DFT results

ωB97M-V//ωB97X-D3(BJ) run on gaseous Mg(OH)(hfac), name: (hexafluoroacetylacetonato)(hydroxo)magnesium finished: energy of the optimised cation relative to the vertically ionised molecule = -0.43 eV, energy change of the anion on relaxation from the neutral geometry = -0.50 eV